compound & space group & system & functional & remark & result & measured \\
\hline
Th₁₁O₁₂Te₁₀ & I4/mmm & - & r²SCAN+rVV10 & - & average surface energy γ_avg of the Wulff particle 0.55 J m⁻²; surface area fraction of the dominant form on the equilibrium crystal shape 69 %; degree of flatness of the equilibrium particle shape 4.22; elongation of the Wulff shape 1; sphericity Ψ of the equilibrium particle shape 0.65; formation energy of a 5 nm nanoparticle -2.914 eV/atom & - \\
Ba₂Ge₂BN & Imm2 & - & r²SCAN+rVV10 & - & average surface energy γ_avg of the Wulff particle 0.38 J m⁻²; surface area fraction of the dominant form on the equilibrium crystal shape 73 %; degree of flatness of the equilibrium particle shape 5; elongation of the Wulff shape 1.22; sphericity Ψ of the equilibrium particle shape 0.59; formation energy of a 5 nm nanoparticle -0.818 eV/atom & - \\
TlKSO₄ & Pnma & - & GGA-PBEsol & - & average surface energy γ_avg of the Wulff particle 0.22 J m⁻²; surface area fraction of the dominant form on the equilibrium crystal shape 38 %; degree of flatness of the equilibrium particle shape 1.06; elongation of the Wulff shape 1.1; sphericity Ψ of the equilibrium particle shape 0.94; formation energy of a 5 nm nanoparticle -1.607 eV/atom & - \\
Nb₆SnO₁₆ & C2/c & - & r²SCAN & - & average surface energy γ_avg of the Wulff particle 0.65 J m⁻²; surface area fraction of the dominant form on the equilibrium crystal shape 43 %; degree of flatness of the equilibrium particle shape 1.7; elongation of the Wulff shape 1; sphericity Ψ of the equilibrium particle shape 0.85; formation energy of a 5 nm nanoparticle -2.699 eV/atom & - \\
Zr₂Ge₂SbTe & P4/nmm & - & r²SCAN+rVV10 & - & average surface energy γ_avg of the Wulff particle 0.58 J m⁻²; surface area fraction of the dominant form on the equilibrium crystal shape 71 %; degree of flatness of the equilibrium particle shape 4.94; elongation of the Wulff shape 1; sphericity Ψ of the equilibrium particle shape 0.63; formation energy of a 5 nm nanoparticle -0.652 eV/atom & - \\
AlCd & P6₃/mmc & face: (0 0 1) & r²SCAN+rVV10 & - & average surface energy γ_avg of the Wulff particle 0.67 J m⁻²; surface area fraction of the dominant form on the equilibrium crystal shape 38 %; degree of flatness of the equilibrium particle shape 1.6; elongation of the Wulff shape 1; formation energy of a 5 nm nanoparticle 0.176 eV/atom; A({0001})/A_total from the Wulff construction 38 % & - \\
PdLaNH₂ & P4/mmm & face: (0 0 1) & r²SCAN & - & average surface energy γ_avg of the Wulff particle 0.97 J m⁻²; surface area fraction of the dominant form on the equilibrium crystal shape 43 %; degree of flatness of the equilibrium particle shape 1.03; elongation of the Wulff shape 1; sphericity Ψ of the equilibrium particle shape 0.93; formation energy of a 5 nm nanoparticle -0.586 eV/atom & - \\
GaBO₃ & C2/c & - & r²SCAN & with most of the surface rearranged & average surface energy γ_avg of the Wulff particle 0.57 J m⁻²; surface area fraction of the dominant form on the equilibrium crystal shape 39 %; degree of flatness of the equilibrium particle shape 1.68; elongation of the Wulff shape 1.44; sphericity Ψ of the equilibrium particle shape 0.83; formation energy of a 5 nm nanoparticle -2.189 eV/atom & - \\
Hf4Zr4TlSi8Sb4Te4 & Cmmm & - & r²SCAN+rVV10 & - & average surface energy γ_avg of the Wulff particle 0.60 J m⁻²; surface area fraction of the dominant form on the equilibrium crystal shape 67 %; degree of flatness of the equilibrium particle shape 4.41; elongation of the Wulff shape 1.03; sphericity Ψ of the equilibrium particle shape 0.65; formation energy of a 5 nm nanoparticle -0.550 eV/atom & - \\
Mg₄BaTe₅ & P2₁3 & - & r²SCAN+rVV10 & with most of the surface rearranged & average surface energy γ_avg of the Wulff particle 0.43 J m⁻²; degree of flatness of the equilibrium particle shape 1; elongation of the Wulff shape 1; sphericity Ψ of the equilibrium particle shape 0.96; formation energy of a 5 nm nanoparticle -1.072 eV/atom & - \\
CsTa8Si8N20 & P-6m2 & - & r²SCAN & - & average surface energy γ_avg of the Wulff particle 0.60 J m⁻²; surface area fraction of the dominant form on the equilibrium crystal shape 81 %; degree of flatness of the equilibrium particle shape 7.94; elongation of the Wulff shape 1; sphericity Ψ of the equilibrium particle shape 0.50; formation energy of a 5 nm nanoparticle -1.145 eV/atom & - \\
La4PdCu2Si3HCl & R3m & - & r²SCAN & - & average surface energy γ_avg of the Wulff particle 0.62 J m⁻²; surface area fraction of the dominant form on the equilibrium crystal shape 60 %; degree of flatness of the equilibrium particle shape 3.43; elongation of the Wulff shape 1 & - \\
In & I4̄3d & - & r²SCAN+rVV10 & - & average surface energy γ_avg of the Wulff particle 0.58 J m⁻²; degree of flatness of the equilibrium particle shape 1; elongation of the Wulff shape 1; sphericity Ψ of the equilibrium particle shape 0.96; formation energy of a 5 nm nanoparticle 0.115 eV/atom & In (I4/mmm): mean surface energy 0.63 J/m² (generally measured just below melting point) \\
LaVO4 & Pbcn & - & r²SCAN & - & average surface energy γ_avg of the Wulff particle 0.69 J m⁻²; surface area fraction of the dominant form on the equilibrium crystal shape 41 %; degree of flatness of the equilibrium particle shape 1.12; elongation of the Wulff shape 1.06; sphericity Ψ of the equilibrium particle shape 0.89; formation energy of a 5 nm nanoparticle -3.185 eV/atom & - \\
ordered Hg₀.₂₅Zn₀.₇₅Te & P4̄3m & - & r²SCAN+rVV10 & - & average surface energy γ_avg of the Wulff particle 0.39 J m⁻²; degree of flatness of the equilibrium particle shape 1; elongation of the Wulff shape 1; sphericity Ψ of the equilibrium particle shape 0.93; formation energy of a 5 nm nanoparticle -0.338 eV/atom & - \\
Sc₃HoSe & Pbcm & - & r²SCAN & - & average surface energy γ_avg of the Wulff particle 0.67 J m⁻²; surface area fraction of the dominant form on the equilibrium crystal shape 61 %; degree of flatness of the equilibrium particle shape 2.44 & - \\
BaFe2Co & Cmcm & - & r²SCAN & - & average surface energy γ_avg of the Wulff particle 0.62 J m⁻²; degree of flatness of the equilibrium particle shape 1.05; elongation of the Wulff shape 1.62; sphericity Ψ of the equilibrium particle shape 0.90; formation energy of a 5 nm nanoparticle 0.566 eV/atom & - \\
Hf₂₀KHTe₈ & Pm & - & r²SCAN & - & average surface energy γ_avg of the Wulff particle 0.27 J m⁻²; surface area fraction of the dominant form on the equilibrium crystal shape 84 %; degree of flatness of the equilibrium particle shape 9.88; elongation of the Wulff shape 1.01; sphericity Ψ of the equilibrium particle shape 0.45 & - \\
WCa₃O₆ & R3̄ & - & r²SCAN & - & average surface energy γ_avg of the Wulff particle 1.06 J m⁻²; surface area fraction of the dominant form on the equilibrium crystal shape 40 %; degree of flatness of the equilibrium particle shape 1; elongation of the Wulff shape 1; sphericity Ψ of the equilibrium particle shape 0.95; formation energy of a 5 nm nanoparticle -2.951 eV/atom & - \\
Sc₂BaTeSe₂S & Cmcm & - & r²SCAN & - & average surface energy γ_avg of the Wulff particle 0.48 J m⁻²; surface area fraction of the dominant form on the equilibrium crystal shape 55 %; degree of flatness of the equilibrium particle shape 1.12; elongation of the Wulff shape 1.25; sphericity Ψ of the equilibrium particle shape 0.88; formation energy of a 5 nm nanoparticle -1.929 eV/atom & - \\
CeOsSi & P4/nmm & - & r²SCAN & - & average surface energy γ_avg of the Wulff particle 1.04 J m⁻²; surface area fraction of the dominant form on the equilibrium crystal shape 57 %; degree of flatness of the equilibrium particle shape 2.74; elongation of the Wulff shape 1 & - \\
Sc₆C₃Sb₂HF & P3m1 & - & r²SCAN & - & average surface energy γ_avg of the Wulff particle 0.59 J m⁻²; surface area fraction of the dominant form on the equilibrium crystal shape 66 %; degree of flatness of the equilibrium particle shape 3.59; elongation of the Wulff shape 1; sphericity Ψ of the equilibrium particle shape 0.67; formation energy of a 5 nm nanoparticle -1.085 eV/atom & - \\
BaCu2O4 & Cmmm & - & r²SCAN+U & - & average surface energy γ_avg of the Wulff particle 0.49 J m⁻²; surface area fraction of the dominant form on the equilibrium crystal shape 76 %; degree of flatness of the equilibrium particle shape 1.48; elongation of the Wulff shape 1.49; sphericity Ψ of the equilibrium particle shape 0.78; formation energy of a 5 nm nanoparticle -1.352 eV/atom & - \\
Ta₂O₅ & C2/m & - & r²SCAN & - & average surface energy γ_avg of the Wulff particle 0.80 J m⁻²; surface area fraction of the dominant form on the equilibrium crystal shape 45 %; degree of flatness of the equilibrium particle shape 2.14; elongation of the Wulff shape 1.33; sphericity Ψ of the equilibrium particle shape 0.77; formation energy of a 5 nm nanoparticle -2.948 eV/atom & - \\
Al2V4O13 & C2/m & - & r²SCAN & - & average surface energy γ_avg of the Wulff particle 0.28 J m⁻²; surface area fraction of the dominant form on the equilibrium crystal shape 70 %; degree of flatness of the equilibrium particle shape 4.26; elongation of the Wulff shape 1.12; sphericity Ψ of the equilibrium particle shape 0.62; formation energy of a 5 nm nanoparticle -2.655 eV/atom & - \\
BiSn₂Ga & I4̄2d & face: (0 0 1) & r²SCAN+rVV10 & - & average surface energy γ_avg of the Wulff particle 0.59 J m⁻²; degree of flatness of the equilibrium particle shape 1.03; elongation of the Wulff shape 1; sphericity Ψ of the equilibrium particle shape 0.93; formation energy of a 5 nm nanoparticle 0.210 eV/atom; A({001})/A_total from the Wulff construction 10 % & - \\
GaCsAs₄ & Pnma & - & r²SCAN+rVV10 & with most of the surface rearranged & average surface energy γ_avg of the Wulff particle 0.62 J m⁻²; surface area fraction of the dominant form on the equilibrium crystal shape 23 %; degree of flatness of the equilibrium particle shape 1.15; elongation of the Wulff shape 1; sphericity Ψ of the equilibrium particle shape 0.95; formation energy of a 5 nm nanoparticle -0.284 eV/atom & - \\
LaCsO₂ & R3̄m & - & r²SCAN & - & average surface energy γ_avg of the Wulff particle 0.39 J m⁻²; surface area fraction of the dominant form on the equilibrium crystal shape 78 %; degree of flatness of the equilibrium particle shape 1.29; elongation of the Wulff shape 1; sphericity Ψ of the equilibrium particle shape 0.84; formation energy of a 5 nm nanoparticle -2.724 eV/atom & - \\
Al₁₂Pt₆Li₂K & R3̄m & - & r²SCAN & - & average surface energy γ_avg of the Wulff particle 0.36 J m⁻²; surface area fraction of the dominant form on the equilibrium crystal shape 80 %; degree of flatness of the equilibrium particle shape 7.28; elongation of the Wulff shape 1; sphericity Ψ of the equilibrium particle shape 0.51; formation energy of a 5 nm nanoparticle -0.795 eV/atom & - \\
Sn₁₂IrCs₃ & Fm3̄ & - & r²SCAN+rVV10 & - & average surface energy γ_avg of the Wulff particle 0.18 J m⁻²; degree of flatness of the equilibrium particle shape 1; elongation of the Wulff shape 1; sphericity Ψ of the equilibrium particle shape 0.94; formation energy of a 5 nm nanoparticle -0.088 eV/atom & - \\
Ti₆KSb₈ & P6/mmm & - & r²SCAN+rVV10 & - & average surface energy γ_avg of the Wulff particle 0.47 J m⁻²; surface area fraction of the dominant form on the equilibrium crystal shape 65 %; degree of flatness of the equilibrium particle shape 3.97; elongation of the Wulff shape 1; sphericity Ψ of the equilibrium particle shape 0.68; formation energy of a 5 nm nanoparticle -0.366 eV/atom & - \\
CaGe2O5 & Pbca & - & r²SCAN & with most of the surface rearranged & average surface energy γ_avg of the Wulff particle 0.77 J m⁻²; surface area fraction of the dominant form on the equilibrium crystal shape 43 %; elongation of the Wulff shape 1.01; sphericity Ψ of the equilibrium particle shape 0.84; formation energy of a 5 nm nanoparticle -2.124 eV/atom & - \\